Compound; Symmetry; System; Method; Remark; Result
beta-Si3N4 (0001) surface, 6.0 NH2/nm² + 6.0 NH/nm²; -; "reaction N-SiH3* + NH3 → N-SiH2(NH2)* + H2 (co-reactant's ligand exchange; following N-H* + SiH3(NiPr2) → N-SiH3* + HNiPr2; the grafted Si is bonded to one NH of the surface), A = 1.50 nm² per surface cell"; ωB97M-V//r2SCAN+rVV10 with a CCSD(T) cluster correction; not checked against measurements; "adsorption energy prior to reaction, negative for binding -0.25 eV; reaction energy ΔE, separated reactants → separated products -0.49 eV; energy of the adsorbed products relative to the separated reactants, before desorption -0.56 eV; product desorption energy 0.07 eV"
(0001)-oriented α-Al2O3 with a hydroxylated surface, 15.3 bridge-bonded OH per nm²; -; reaction O-H* + ZrCl4 → O-ZrCl3* + HCl (first ligand exchange), A = 1.37 nm² per surface cell; ωB97M-V//r2SCAN+rVV10; r2SCAN+rVV10 missed its lab check on barriers; "activation barrier from the adsorbed state 1.28 eV; apparent barrier referenced to separated reactants -1.59 eV"
wurtzite aluminum nitride; -; Al vacancy, spin-polarized, total moment 2 μB at charge state -1 and 1 μB at charge state -2; HSE06; -; "configuration coordinate displacement ΔQ for the -1/-2 transition 1.21 amu^½ Å; largest atom displacement on changing charge state, -1/-2 0.11 Å"
ruthenium; P6_3/mmc, no. 194; free-standing 1.71 nm thick (0001) film, 8-atomic-layer slab, ordered N adsorption on the top side at a coverage of 7.9 × 10¹⁴ atoms/cm², conduction along [11-20] at 300 K; r2SCAN; not checked against measurements; "ballistic conductance per unit width for a Fermi level shift of -0.2 eV 26.0 G₀/nm; ballistic conductance per unit width for a Fermi level shift of -0.1 eV 26.1 G₀/nm; ballistic conductance per unit width for a Fermi level shift of +0.1 eV 27.0 G₀/nm; ballistic conductance per unit width for a Fermi level shift of +0.2 eV 29.2 G₀/nm"
Pt (111), bare; -; H2 adsorbed, A = 1.07 nm² per cell; transition-state theory on r2SCAN+rVV10; its electronic state is in doubt; "log10 of the desorption prefactor of the molecularly adsorbed species in s⁻¹ at 250 °C 11.1; base-10 logarithm of the rate constant for desorption of the intact molecule in s⁻¹ at 150 °C 11.1; base-10 logarithm of the rate constant for desorption of the intact molecule in s⁻¹ at 250 °C 11.1; base-10 logarithm of the rate constant for desorption of the intact molecule in s⁻¹ at 350 °C 11.1; base-10 logarithm of the rate constant for desorption of the intact molecule in s⁻¹ at 450 °C 11.0"
amorphous indium gallium oxide with an atomic In:Ga ratio of 1:2; -; "O atom (neighbours Ga at 1.89 Å (which has 5 O), Ga at 1.93 Å (5 O), In at 2.05 Å (4 O); 3.0 Å from the defect) at an O vacancy holding two H (charge 0; as two H on metals; the missing O was bonded to 1 In and 2 Ga; nearest metals Ga at 1.9 Å, In at 2.4 Å, In at 3.1 Å, Ga at 3.3 Å and Ga at 3.4 Å)"; r2SCAN ΔSCF; "not checked against measurements; a learned potential made the glass; includes a lasting rearrangement of the glass"; O 1s BE shift vs. mean O BE of the defect-free film -0.69 eV
the gas-phase insertion RuOF4 + SiH2 → RuO(SiH2F)F3; -; -; ωB97X-D3(BJ); a species has a lower, rearranged form; "Ru Hirshfeld charge (product) 0.77 e; Si Hirshfeld charge (product) 0.40 e"
adsorbate-free W(110) against model SiOCH (methylated a-SiO2, 2.8 Si-bound CH3 and 1.4 OH per square nanometre); -; initial uptake of WCl5 with no inhibitor, gas-phase precursor at a pressure of 10 Pa; transition-state theory on r2SCAN+rVV10 (no better than guessing on published processes); "this method missed its lab check on sticking probabilities; first steps on ideal surfaces, not a film's selectivity; one patch of a glass that a learned potential made; the slab may have a lower form; this approach missed its lab check on selectivity; uptake on W(110) may be too high"; "log10 of the uptake selectivity for W(110) over SiOCH (ratio of rates) at 250 °C 2.3; log10 of the uptake selectivity for W(110) over SiOCH (ratio of rates) at 400 °C 2.9; log10 of the uptake selectivity for W(110) over SiOCH (ratio of rates) at 550 °C 3.2"
N on O's site in amorphous Ga-Zn oxide (Ga:Zn = 1:1); -; at an O site originally bonded to Ga at 1.79 Å, Zn at 1.90 Å, Zn at 1.95 Å; HSE06 (relaxed in HSE06); "a learned potential made the glass; not checked against measurements, and a related check on crystals missed; the RPA puts such levels lower in energy; one site in one model; includes a lasting rearrangement of the glass"; charge-state transition level (+/−) under the CBM 1.16 eV
α-cristobalite SiO2 (101) with silanol number α_OH = 4.9 nm⁻² (single silanols); -; "Si atom (in C4H12N2Si; bonded to 2 N, and to O of the surface) of the adsorbed product of the step O-SiH(NMe2)2* + H → O-Si(NMe2)2* + H2 (earlier: SiH(NMe2)3 binds at O-H and loses NMe2 as HNMe2), adsorbate coverage of 0.61 per nm²"; HSE06 ΔSCF on r2SCAN+rVV10 geometries; "not checked against measurements; the product may have lower forms"; core-level Si 2p3/2 binding-energy shift (relative to Si bonded to H and 3 N in gaseous SiH(NMe2)3) 0.83 eV
product complex of the gas-phase protolysis Ir(acac)(CO)2 + HI → IrI(CO)2 + Hacac; -; "singlet; Hacac: acetylacetone (enol), acac: acetylacetonate"; ωB97X-D3(BJ); -; "r_Ir–O (bond cleaved in the reaction) 2.12 Å; Mayer bond order (MBO) of the Ir–O bond cleaved during the reaction 0.28; r_H–I (bond cleaved in the reaction) 4.13 Å; Mayer bond order (MBO) of the H–I bond cleaved during the reaction 0.00; r(Ir–I) for the bond made in the reaction 2.62 Å; Mayer bond order (MBO) of the Ir–I bond created during the reaction 0.76"
reaction Al(C2H5)3Cl* + Ti(N(CH3)2)2Cl* → Ti(N(CH3)2)2(C2H5)Cl* + Al(C2H5)2Cl* on Al-terminated Al3Ti(110); -; -; harmonic transition-state theory on r2SCAN+rVV10//rev-vdW-DF2; "the same calculation in rev-vdW-DF2 missed its lab check on barriers; may include the slab's own magnetism; only an estimate, as no saddle converged"; "log10 of the forward rate constant in s⁻¹ at 200 °C, per site at unit coverages -0.7; log10 of the forward rate constant in s⁻¹ at 300 °C, per site at unit coverages 1.3; log10 of the forward rate constant in s⁻¹ at 400 °C, per site at unit coverages 2.7; log10 of the reverse rate constant in s⁻¹ at 300 °C, per site at unit coverages 1.8"
elementary step CH3CCH2* → CH2CCH2* + H* on the N-terminated (10-11) surface of ε-phase TaN; -; -; r2SCAN+rVV10//rev-vdW-DF2; not checked against measurements; reaction energy at infinite separation of the adsorbed species -0.88 eV
oxygen vacancy near the a-Al2O3/a-In3GaZn2O8 interface; -; with the Fermi level at the a-In3GaZn2O8 VBM and O2 molecules as reference state, 0.4 Å into a-Al2O3 from interface 1, 3 aluminum neighbors; HISS; "one site in one model; not checked against measurements"; "E_f (q = +1) 3.02 eV; E_f (q = 0) 6.46 eV"
amorphous In-Ga-Zn-O (In:Ga:Zn = 3:1:1); -; "O atom (neighbours Ga at 1.89 Å (which has 5 O), Ga at 1.93 Å (5 O), In at 2.33 Å (4 O), In at 2.35 Å (6 O); 3.44 Å from the defect) at an O vacancy (charge +1; the missing O was bonded to 4 In; nearest metals In at 2.2 Å, In at 2.2 Å, In at 2.3 Å, In at 2.3 Å and Ga at 3.8 Å)"; LAK on r2SCAN geometries; "a learned potential made the glass; it may ionize in a larger cell; this form is never the stable one in HSE06"; "s-orbital spin population in the atom's PAW sphere 0.004 electrons; on-site p spin magnetisation within the PAW radius 0.035 electrons"
polar orthorhombic (Pca21) ZrO2 with Yb on 6.25% of the cation sites and compensating vacancies on 1.56% of the O sites; -; stress-free, one quasi-random Zr30Yb2O63 cell; HSE06; "not checked against measurements; 4f levels left out"; computed E_gap (counting any defect levels) 4.92 eV
bcc Mo(001) / 4 atomic planes of rock-salt TiN(001) / bcc Mo(001) junction; -; lowest layer listed first, strain within 2.6%, close-packed rows parallel; LAK + Landauer transport; "the same calculation in r2SCAN missed its lab check on sharp joins of pure metals; an idealized interface"; "specific resistance (resistance × area) 6.72 fΩ m²; mean reflection coefficient for electrons 89.2 %; Landauer conductance per unit cross-sectional area 0.1327 ×10¹⁵ S/m²"
Al7BN8; Cm, no. 8; substitutional Ru on the B site, atomically ordered alloy, growth limit most favourable to defect formation, ruthenium and boron chemical potentials of 0 and -1.72 eV, respectively, measured from the elements; r2SCAN with HSE06 band edges; "the host itself is unstable; the chemical potentials are unsure; not converged with the cell's size; not checked against measurements"; "formation energy E_f of the defect with charge +2 for a Fermi level at the top of the valence band -1.51 eV; formation energy E_f of the defect with charge +1 for a Fermi level at the top of the valence band -0.61 eV; formation energy E_f of the defect with charge 0 for a Fermi level at the top of the valence band 1.81 eV; formation energy E_f of the defect with charge -1 for a Fermi level at the top of the valence band 4.87 eV; formation energy E_f of the defect with charge -2 for a Fermi level at the top of the valence band 8.98 eV; formation energy E_f of the defect with charge -3 for a Fermi level at the top of the valence band 14.22 eV"
gaseous Al(OEt)3⁻; -; doublet, anion of: triethoxoaluminium; ωB97X-D3(BJ); -; "Hirshfeld charge of the aluminum atom 0.24 e; Hirshfeld charge on each ethoxo ligand -0.41 e; unpaired spin population on aluminum from Hirshfeld analysis 0.73; Hirshfeld spin population on each ethoxo ligand 0.09"
interstitial F in amorphous In-Ga-Zn oxide (In:Ga:Zn = 4:2:3); -; at a site where it rests at charge -1 as a fluoride ion, with F bonded to In at 2.25 Å, In at 2.31 Å, In at 2.47 Å, Fermi level at the conduction band minimum, against ½F2; HISS; "a learned potential made the glass; not checked against measurements; one site in one model"; E_f (q = -1) -3.75 eV
Ru substituting for one Mo atom at a depth of 2.4 Å in Si-terminated Mo3Si(110); -; -; RPBE on rescaled rev-vdW-DF2 geometries; the same calculation in rev-vdW-DF2 missed its lab check on pure metals; "substitution energy E_sub (Ru on the Mo site, elemental solid reference states) 0.29 eV; E_seg (vs. equivalent site 4.1 Å deep, negative when this site is preferred) -0.14 eV"
one He atom on ML h-BN (freestanding, no defects); -; at the vdW adsorption minimum; r2SCAN+rVV10; -; computed E_gap(Γ) for a sheet supercell of 72 atoms 5.20 eV
5-layer stack of BN in Ab Ca Bc Cb Bc stacking; -; stacking sequence read from the bottom up, capital letters denote anions; LDA; not checked against measurements; "interplanar spacing across the van der Waals gap between layers 1 and 2 from the bottom 3.228 Å; interplanar spacing across the van der Waals gap between layers 2 and 3 from the bottom 3.229 Å; interplanar spacing across the van der Waals gap between layers 3 and 4 from the bottom 3.247 Å; interplanar spacing across the van der Waals gap between layers 4 and 5 from the bottom 3.247 Å"
free-standing (110) film of 16 cation layers cut from zinc blende (F-43m) GaN; -; pristine surface, indexed using lattice parameters 4.5, 4.5 and 4.5 Å; r2SCAN+rVV10; not checked against measurements; "mean surface M–(μ_3-N) bond distance 1.88 Å; Bader partial charge averaged over surface nitrogen atoms bridging 3 cations -1.52 e"